Formula & Symmetry & System & Theory & Result \\
\hline
orthorhombic Sr2Mg3O5 & Immm & +1.6% uniaxial strain along [001] & HSE06 hybrid DFT & softest optical mode frequency at q = 0 (negative if unstable) -100.9 cm^-1 \\
WRu2Ni & P4/mmm & - & optB86b-vdW & N(E) within ~0.2 eV of EF 0.625 states/eV per atom; avg. Fermi velocity vF 4.456 10⁵ m/s; G_Hill 154.3 GPa; E_VRH 396.3 GPa; elastic stiffness coefficient c11 464.7 GPa; elastic stiffness coefficient c12 191.5 GPa \\
tetragonal Ga4C2SSe & I-4 & - & PET-OMAD-S (machine-learned potential) & elastic stiffness coefficient c44 87.02 GPa; Poisson's ratio (Hill) 0.240; aggregate compressional wave velocity VP 5.930 km/s; transverse wave speed cT in a polycrystalline solid 3.467 km/s; ΘD (elastic) 452.2 K \\
trigonal Cs3LiMoWO8 & P3m1 & - & DD-RSH-CAM & computed band gap 8.54 eV \\